Calculated properties

Q: What does DFT-LDA give for cubic TiFeCoGa(110) (No. 216) (film 8.1 angstroms in thickness)?
A: The net magnetic moment is 0.00 μB/atom.